Computed values

When ordered In$_{0.5}$Ga$_{0.5}$Sb$_{0.5}$P$_{0.5}$ [P4/nmm, No. 129] (fixed InGaSbAs cell) is calculated with GAM (remark: doubtful), the density of electronic states g(E) within roughly 0.2 eV on either side of the Fermi level is 0.462 states/eV per atom. When Ta$_{5}$Ru$_{3}$ [Cmmm, No. 65] is calculated with SCAN+rVV10, the cell volume per atom is 15.8 Å^3/atom.